Computed values

We ran HSE06+D3(BJ) on a vacant S site near the interface between a monolayer of MoS2 and its h-BN overlayer (distance to interface 1 = 1.5 Å, in 1L-MoS2) (remark: one site in one model; shallow levels aren't counted; the defect moves or rebonds away from this site; includes a wider rearrangement of the stack; a broken-symmetry spin state) and found that its lowest-energy charge state when the Fermi level lies at the monolayer MoS2 valence-band edge is 1 e and its energetically most favourable defect charge with the Fermi level at the CB edge of a single MoS2 layer is -1 e.
We ran r2SCAN ΔSCF on r2SCAN+rVV10 geometries on an N atom (in H3N2; bonded to 2 H and N, and to Ga of the surface; donating an H bond to N) of the adsorbed product of the step N2H4 → NHNH2* + H* (N2H4 dissociates at a bond to H) on clean GaN(10-10) surface (surface coverage 1.01 nm⁻²) (remark: its lab check passed, but had no case like this; the product may have lower forms) and found that its EB(N 1s) (adsorbate-free surface E_vac = 0, calibrated to one experimental line) is 405.69 eV, its N 1s core-level shift with respect to the substrate line is 3.90 eV, its initial-state part of BE(N 1s) − BE(substrate N 1s) is 2.42 eV and its final-state (screening) contribution to the N 1s binding energy shift from the substrate line is 1.48 eV.
We ran LDA on r2SCAN+rVV10 geometries on a shorted capacitor of polar (Pca21) Hf0.5Zr0.5O2 (001) between Mo(110) electrodes (8 cation planes thick, ordered alloy, bcc Mo strained to fit the film, abrupt single-domain model, polarization counted from cubic fluorite, with Mo in place of all the outermost cations and 1 O added for each outermost cation at its top interface) (remark: not checked against measurements; sensitive to spin) and found that its ΦBn(P↑) − ΦBn(P↓), averaged over both interfaces is -0.07 eV.
We ran r2SCAN+rVV10 on a 5-atom manganese cluster on the bare (0001) face of β-Si3N4 (best structure from the search, no reaction with the substrate) (remark: this method missed its lab check; the surface is metastable, as it has a lower form) and found that its island binding energy per atom with respect to well-separated adatoms (> 0 if bound) is -0.58 eV, its Eb/n relative to isolated gas-phase atoms (positive = bound) is 3.91 eV and its ΔE of fission into supported clusters of size 3 and 2 is -0.21 eV.
When the cleavage of the Al–N bond by aqueous OH⁻ in the AlCl2(H2O)-NH2 cluster model of AlN (3 additional explicit water molecules, 1 M etchant, hydrolysis) is calculated with DLPNO-CCSD(T)/CBS//B3LYP-D4 plus ωB97M-V/SMD solvation (remark: this method missed its lab check; the change with temperature is unreliable; the metal has fewer neighbors than in many solids, so may react far more easily than its film; the metal may hold too few waters; ωB97M-V's barriers on metals are below measured ones), the common logarithm of the transition-state theory (TST) rate per bond per second in 1 molar etchant at 80 °C is 8.9.
When an isolated Al adatom on Mo(110) under 3% biaxial compressive strain is calculated with transition-state theory on RPBE with r2SCAN+rVV10's prefactor (remark: not checked against measurements), the surface-diffusion hop rate per path, lowest-barrier direction, 25 °C is 200000 s⁻¹, the surface-diffusion hop rate per path, lowest-barrier direction, 100 °C is 6e+06 s⁻¹, the surface-diffusion hop rate per path, lowest-barrier direction, 250 °C is 2.9e+08 s⁻¹ and the surface-diffusion hop rate per path, lowest-barrier direction, 400 °C is 2.5e+09 s⁻¹.
When the N-N pair (NO–NO) in sinoite (Si2N2O) (lowest formation energy configuration for each q) is calculated with hybrid DFT (HSE06) (remark: not checked against measurements), the relaxation volume in charge state +1 with the Fermi level at the valence band maximum is 7.5 Å3 and the Ω_rel for q = +1 with EF at the conduction-band minimum is 16.8 Å3.
We ran RPBE//r2SCAN+rVV10 on the etch step (*Ge)2(*SiF)GeF → the surface without it + GeF2(g) (GeF2 leaving, with its neighbour's F; once the site has reacted with 1 F2) on bare Si0.5Ge0.5(100), with buckled dimers (p(2×2)) (1.22 nm² cell) (remark: not checked against measurements; one random arrangement of the alloy; other bonds change too) and found that its reaction energy (to the separated products, at the best site found) is 3.21 eV.
We ran r2SCAN+rVV10 on perovskite BaTiO3 with 1 K for Ba and 1 Ta for Ti per 8 formula units (one quasi-random structure, cell and atomic positions fully optimized) (remark: not checked against measurements) and found that its E − 0.875 E(perovskite BaTiO3) − 0.125 E(perovskite KTaO3) is 27.7 meV per formula unit.
We ran transition-state theory with Eckart tunneling on ωB97M-V//ωB97X-D3(BJ) on the reaction of TiI4 with PH3 to form Ti(PH2)I3 and HI in the gas phase (remark: this method missed its lab check on rates) and found that its log10 of the bimolecular rate constant in cm³/(molecule·s) at 100 °C (high-pressure limit) is -33.6, its log10 of the bimolecular rate constant in cm³/(molecule·s) at 200 °C (high-pressure limit) is -29.2, its log10 of the bimolecular rate constant in cm³/(molecule·s) at 300 °C (high-pressure limit) is -26.2 and its log10 of the bimolecular rate constant in cm³/(molecule·s) at 400 °C (high-pressure limit) is -24.1.
We ran optB88-vdW//rev-vdW-DF2 on an adlayer of RuCp on Al/Ru-terminated RuAl(110) (periodic surface cell of 1.77 square nanometres) (remark: not checked against measurements; at best metastable in rev-vdW-DF2; a forced packing, past saturation) and found that its average formation energy per adsorbed species at 4.5 per square nanometre, referred to solid ruthenium and the gases CH4 and H2 is 5.66 eV.
We ran RPBE on a lone B ad-atom on Pd(100) (remark: the same calculation in r2SCAN+rVV10 missed its lab check on barriers; the saddle lies beneath the surface; the program warned about an electronic state; the slab's magnetism may be an artefact) and found that its adatom migration barrier for hopping in the most favourable direction is 0.773 eV.
We ran HSE06 on r2SCAN geometries on an In atom (neighbours O at 2.06, 2.10, 2.12, 2.15, 2.21 and 2.55 Å; nearest metal Zn at 2.92 Å; 7.58 Å from the defect) at an O vacancy holding one H (charge 0; as H on metal; the missing O was bonded to 3 In and 1 Ga; nearest metals Ga at 1.8 Å, In at 2.3 Å, In at 2.5 Å, In at 2.8 Å and In at 3.5 Å) in In-Ga-Zn oxide (amorphous, 10:1:1 metal atomic ratio) (remark: a learned potential made the glass; it may ionize in a larger cell; this form is never the stable one in HSE06) and found that its s-like net spin within the atom's PAW radius is 0.001 electrons, its p-projected spin density integrated over the atomic PAW sphere is 0.000 electrons and its d spin density integrated over the atom's PAW sphere is 0.000 electrons.
We ran r2SCAN ΔSCF on a Ga atom (neighbours O at 1.85, 1.88 and 1.89 Å; H at 1.64 Å; nearest metal Zn at 3.03 Å; 1.64 Å from the defect) at an O vacancy holding one H (charge +1; as H on metal; the missing O was bonded to 1 Ga and 3 Zn; nearest metals Ga at 1.8 Å, Zn at 2.1 Å, Zn at 2.4 Å, Zn at 2.5 Å and In at 3.2 Å) in In-Ga-Zn oxide (amorphous, 3:2:1 metal atomic ratio) (remark: not checked against measurements; a learned potential made the glass; without the cell's charged background, about 0.2 eV higher per unit of positive charge) and found that its Ga 2p XPS binding energy shift vs. the mean over Ga atoms in the defect-free film is 0.10 eV.
When an ordered monolayer of the aminosilane C10H17NSi (O-H* + R-SiMe2(NMe2) → O-SiMe2R* + HNMe2, R = phenyl) on Si(111), with one OH on each top Si atom is calculated with rev-vdW-DF2 (remark: not checked against measurements; a small difference, which magnifies errors; at one density or more, includes a rearrangement of the surface), the ΔE_rxn per additional molecule for a coverage change from 2.61 to 3.13 nm⁻² (exothermic if negative) is 0.9 eV.
We ran harmonic transition-state theory on rev-vdW-DF2 on the reaction Rh(C2H4)2(acac)* → Rh(C2H4)2* + acac* on Rh(211) precovered with 1.7 acac per nm² (1.78 nm² cell, acac: acetylacetonate) (remark: this method missed its lab check on clean surfaces' barriers; a lower path may have been missed; DFT didn't follow the whole path; may be too fast, as any rise to the separated fragments isn't counted) and found that its log10(k1/s⁻¹), forward step, T = 200 °C is 9.5, its log10(k1/s⁻¹), forward step, T = 300 °C is 10.4 and its log10(k1/s⁻¹), forward step, T = 400 °C is 11.0.
When the reaction Si-O + H2 → Si-H + H-O of one molecule with one Si-O bond in amorphous Hf2Si2O5N2 (at one 1.61 Å bond picked for a low transition state, with the attacked Si bonded to 3 O and 1 N, and the leaving O to 1 Si and 1 Hf at an angle of 97° to the bond) is calculated with r2SCAN+rVV10 (remark: barely checked against measurements; a learned potential made the glass; other bonds change too; probably about 0.2 eV too low, to judge by coupled cluster on molecules; the search is unsure in glasses with a metal; includes the molecule's move from another atom, where it may react more easily; the attacked bond doesn't fully break; a higher saddle may lie on the way), the energy barrier relative to the most stable pre-reaction complex at the bond is 0.79 eV.
When a Ga atom (bonded to 4 O; 3.33 Å from the defect) at interstitial H (charge +1; as a hydroxyl; nearest metals Ga at 2.5 Å, Ga at 2.5 Å, Ga at 3.3 Å, Zn at 3.4 Å and Ga at 3.5 Å) in In-Ga-Zn oxide (amorphous, 1:3:2 metal atomic ratio) is calculated with LAK on r2SCAN geometries (remark: such values missed their lab check; a learned potential made the glass), the nuclear quadrupole coupling constant C_Q of ⁷¹Ga is 20.7 MHz.
We ran RPBE//r2SCAN+rVV10 on the etch step NF3(g) → F (on 1 Ga) + NF2 (on 1 As) (NF3 breaking its N-F bond) on bare GaAs(110) (1.35 nm² cell) (remark: not checked against measurements) and found that its ΔE‡ relative to the adsorbed reactants is 0.22 eV, its transition-state energy relative to the separated reactants is 0.42 eV, its backward activation energy Ea,b is 1.86 eV and its overall reaction barrier, taken as the greatest climb from any state to one after it is 0.42 eV.
We ran r2SCAN on r2SCAN+rVV10 geometries on a C atom (in C5H4; bonded to H and 2 C, and to 2 W of the surface; one of 2 alike) of the adsorbed product of the step C5H5* → C5H4* + H* (earlier: Cp is adsorbed alone) on uncovered (110) face of tungsten (surface coverage 0.88 nm⁻²) (remark: the product may have lower forms) and found that its ground-state partial charge on C from Bader analysis is -0.34 e, its Bader atomic charge q(C) in the core-hole final state, hole charge counted is -1.30 e and its number of electrons gained by the adsorbate on core-hole formation from Bader analysis, which overestimates the charge transfer is 0.77.
When an O atom (bonded to 4 Zn; 3.20 Å from the defect) at an O vacancy with one H 4.0 Å away (charge -1; as H on metal; the missing O was bonded to 2 Ga and 2 Zn; the metals nearest to the vacant site are Ga at 1.3 Å, Zn at 1.8 Å, Zn at 2.1 Å, Zn at 3.2 Å and Zn at 3.4 Å) in amorphous gallium zinc oxide with an atomic Ga:Zn ratio of 1:1 is calculated with DFT (r2SCAN) (remark: not checked against measurements; a learned potential made the glass; metals trap two of the electrons; without the cell's charged background, about 0.2 eV higher per unit of positive charge; with the core hole its sign may differ), the initial-state ΔBE(O 1s) vs. the O mean in the defect-free film is -0.26 eV and the initial-state chemical shift of the O 1s XPS binding energy from the same atom's defect-free value is 0.06 eV.
When polar orthorhombic (Pca21) HfO2 with Gd on 6.25% of the cation sites and compensating vacancies on 1.56% of the O sites (clamped to the polar phase's (001) plane at -3% biaxial strain, in its own lowest orientation, one quasi-random Hf30Gd2O63 cell) is calculated with DFT-PBEsol (remark: not checked against measurements), the shortest edge length of the pseudo-cubic unit cell is 4.885 Å, the intermediate pseudocubic lattice parameter is 5.090 Å and the long-axis lattice parameter of the pseudocubic cell is 5.307 Å.
When the Si-Si pair (SiY–SiY) in C-type Y2O3 (charge +1, spin 1/2, on the Y site with 6 O at a mean 2.28 Å and the Y site with 6 O at a mean 2.28 Å, about C1 symmetry, nucleus: Y with 6 O at 2.17 to 2.56 Å, with the most spin) is calculated with hybrid DFT (HSE06) (remark: hardly checked against measurements for such a metal; this charge is never the stable one; the orbital term is left out, and may be large; the isotropic part lacks core polarization), the ⁸⁹Y hyperfine A-tensor eigenvalue of smallest magnitude is -102 MHz, the intermediate-magnitude principal component of A(⁸⁹Y) is -104 MHz and the yttrium-89 principal hyperfine coupling of greatest magnitude is -112 MHz.
We ran r2SCAN+rVV10 on a single Zn adatom supported on a WSe2 monolayer sheet and found that its nearest-neighbor Se distance at the saddle point of the minimum-barrier hop is 3.44 Å, its adatom z coordinate at the saddle point of the easiest hop, with the clean surface's topmost atom at z = 0 is 3.00 Å, its Bader charge in the transition state (TS) of the easiest hop is 0.04 e and its magnitude of the adatom's Hirshfeld spin moment at the transition state of the lowest-barrier hop is 0.00 Bohr magnetons.
We ran hybrid DFT (HSE06) on O on N's site next to Ti on Al's site in wurtzite AlN in P63mc (charge -1, spin 3/2, about C1 symmetry, nucleus: Ti with 3 N at 2.06 to 2.21 Å and 1 O at 2.16 Å, part of the defect and with the most spin) (remark: transition-metal guests' couplings missed their lab check; the orbital term is left out, and may be large) and found that its dipolar hyperfine constant T for ⁴⁷Ti (A∥ = a_iso + 2T) is -2.04 MHz.
We ran DFT (r2SCAN) on an O atom (bonded to 4 Zn; 3.55 Å from the defect) at an O vacancy (charge 0; the missing O was bonded to 3 In and 1 Zn; nearest metals In at 2.2 Å, In at 2.3 Å, Zn at 2.4 Å, Zn at 3.2 Å and Zn at 3.2 Å) in In-Ga-Zn oxide (amorphous, 2:1:3 metal atomic ratio) (remark: such values missed their lab check; a learned potential made the glass; it may ionize in a larger cell; includes a lasting rearrangement of the glass) and found that its ¹⁷O C_Q is 1.80 MHz and its asymmetry parameter η of the electric field gradient tensor is 0.51.
We ran r2SCAN + harmonic transition-state theory on He_{i} diffusion in IrO2 in P4_2/mnm (along [001], the fastest diffusion direction) (remark: not checked against measurements; rough, as the barrier is comparable to kT) and found that its log10 of the diffusion coefficient in m²/s at 100 °C is -7.8, its log10 of the diffusion coefficient in m²/s at 400 °C is -7.4, its log10 of the diffusion coefficient in m²/s at 800 °C is -7.2, its activation energy for diffusion from the Arrhenius slope at 400 °C is 0.07 eV and its base-10 logarithm of the Arrhenius prefactor for diffusion in m²/s at 400 °C is -6.9.
We ran DD-PBE0 on HSE06 geometries on Hg on Al's site in α-Al2O3 in R-3c (charge +2, spin 1/2, about C1 symmetry, nucleus: O with 3 Al at 1.92 to 2.10 Å and 1 Hg at 2.05 Å, 2.69 Å from the atom with the most spin) and found that its ¹⁷O Fermi contact term is -7.65 MHz, its A_dip(¹⁷O) (A∥ = A_iso + 2A_dip) is -9.07 MHz, its nuclear quadrupole coupling constant of ¹⁷O is -9.62 MHz and its local spin population from Voronoi analysis is 0.045 electrons.
When a C atom (bonded to 3 H and N; C-N 1.38 Å; one of 3 alike) of intact adsorbed Al(NMe2)3 on Ir(111)-(2×2)-O (θ = 1/4, fcc sites) (surface coverage 0.98 nm⁻²) is calculated with r2SCAN ΔSCF on r2SCAN+rVV10 geometries (remark: not checked against measurements), the core-level C 1s binding-energy shift (relative to C bonded to 3 H and N in gaseous Al(NMe2)3, after adding the adsorbate-free surface's work function) is -0.62 eV, the initial-state part of the C 1s shift (relative to C bonded to 3 H and N in gaseous Al(NMe2)3, after adding the adsorbate-free surface's work function) is 2.58 eV and the final-state (screening) part of the C 1s shift (relative to C bonded to 3 H and N in gaseous Al(NMe2)3, after adding the adsorbate-free surface's work function) is -3.20 eV.
When the reaction O-H* + SiH3(NiPr2) → O-SiH3* + HNiPr2 (first ligand exchange) on hydroxylated m-ZrO2(001) with 7.5 bridging OH per nm² (computational cell spanning 1.07 nm^2) is calculated with HSE06-D3(BJ)//r2SCAN+rVV10 (remark: not checked against measurements), the reaction energy ΔE at the best site sampled, with reactants and products at infinite separation is -0.99 eV.
We ran optB86b-vdW on r2SCAN geometries on Os replacing Ti (OsTi) in TiSi2 in Cmcm (remark: not checked against measurements) and found that its dissolution energy of Os with elemental bulk Os and Ti as reference states is 2.78 eV.
We ran PBE0-D3(BJ)//ωB97X-D3(BJ) on the exchange reaction Co(CH2CHCH2)(CO)3(g) + AlI3(g) → CoI(CO)3(g) + Al(CH2CHCH2)I2(g) (remark: not checked against measurements) and found that its enthalpy change of the reaction at 298 K is 32.1 kJ mol⁻¹.